{"formula": "CsK2Cr3Te6", "sg": "C2/m", "xc": "DFT-r2SCAN", "average nearest-neighbor distance around Cs (CN = 12) [Å]": 3.902, "average nearest-neighbor distance around K (CN = 12) [Å]": 3.878}